First-principles data

- CdZnTe<sub>2</sub> (Pmm2), biaxially strained by +2% in the (001) plane: HSE calculated band gap 1.66 eV
- Ga<sub>3</sub>BP<sub>4</sub> (P-4m2): HSE calculated band gap 1.44 eV
- Ca<sub>2</sub>MgSe<sub>3</sub> (Immm): revM06 calculated band gap 4.82 eV
- Hf<sub>3</sub>ZrSe<sub>8</sub> (P-3m1): r²SCAN calculated band gap 0.69 eV
- CdAs<sub>2</sub> (I4<sub>1</sub>22): M06-HF calculated band gap 5.37 eV [experimental value: band gap 1.0 eV (approximate value, crystalline)]
- Ta<sub>4</sub>CoSi (I422), -1.6% [110] uniaxial strain: HSE03+SOC calculated band gap 0.00 eV
- SrAuBi (Cmc2<sub>1</sub>): HSE03+SOC calculated band gap 0.00 eV
- CdSn<sub>3</sub>O<sub>4</sub> (Amm2), biaxially strained by +2% in the (001) plane: HSE06+D3(BJ) (remark: doubtful) calculated band gap 0.72 eV
- BeHg<sub>4</sub>Se<sub>5</sub> (I-4): MS2 (remark: doubtful: the gap is so narrow that the bands may be crossed or inverted) calculated band gap 0.02 eV
- Sr<sub>2</sub>Sc<sub>2</sub>O<sub>5</sub> (C2/m), pressure: 2.5 GPa: B1WC calculated band gap 4.72 eV
- Sr2Co3O5 (Immm): GGA-PBEsol calculated band gap 0.00 eV
- SrAuZn (Imma): HSE calculated band gap 0.00 eV
- La<sub>6</sub>MoO<sub>12</sub> (R-3), biaxially strained by +0.75% in the (10-10) plane: r²SCAN calculated band gap 2.79 eV
- In<sub>5</sub>P<sub>2</sub>AsBi<sub>2</sub> (R3m): TASK calculated band gap 0.00 eV
- LiBC<sub>4</sub>N<sub>4</sub> (P-43m): AK13 calculated band gap 7.11 eV
- TeSe3O8 (Ama2), -3% uniaxial strain along [010], other dimensions held: DSH calculated band gap 5.72 eV
- CrB-type YSi, +1.6% strain along [100], no Poisson relaxation: HSE calculated band gap 0.00 eV [experimental value: unstrained YSi (Cmcm): band gap 0 eV (metallic, no gap)]
- L12 Mg<sub>3</sub>In: HISS calculated band gap 0.00 eV [experimental value: band gap 0 eV (AuCu3 type, a metal, no gap)]
- rhombohedral BaTiO<sub>3</sub>, +1.5% [11-20] uniaxial strain: evGW0@r²SCAN calculated band gap 4.25 eV [experimental value: unstrained BaTiO3 (tetragonal, P4mm): band gap 3.3 eV]
- La<sub>3</sub>CaAu (Pm-3m), lattice parameters set to Sr<sub>3</sub>CaAu values: HSE calculated band gap 0.00 eV
- Cs<sub>2</sub>PdTe<sub>2</sub> (Immm): DD-r²SCANH calculated band gap 1.64 eV
- TiNb3V2Bi2 (I4mm): HSE calculated band gap 0.00 eV
- PdGa2 (I4/mcm): GGA-PBEsol calculated band gap 0.00 eV
- CaAgRhH<sub>6</sub> (F-43m), +0.75% [001] uniaxial strain: LDA calculated band gap 1.90 eV
- ZrTiN<sub>2</sub> (P-6): HISS calculated band gap 0.00 eV
- Cs<sub>2</sub>SiP<sub>2</sub> (Ibam): LDA calculated band gap 1.09 eV
- Mg<sub>2</sub>STe (P3m1): CAM-B3LYP calculated band gap 5.07 eV
- MgZnO<sub>2</sub> (P4/mmm): r²SCAN calculated band gap 2.31 eV [experimental value: Mg0.5Zn0.5O (alloy): band gap 4.5 eV (film)]
- CrRu<sub>2</sub>Zn (Fm-3m), pressure: 10 GPa: r²SCAN calculated band gap 0.00 eV
- Cu2SiS2Te (Imm2), at 12 GPa: r²SCANh calculated band gap 1.50 eV
- Mo<sub>5</sub>Al (Cmmm): HSE calculated band gap 0.00 eV
- In<sub>2</sub>Al<sub>3</sub>N<sub>5</sub> (R3m), pressure: 15 GPa: DSH+SOC calculated band gap 2.75 eV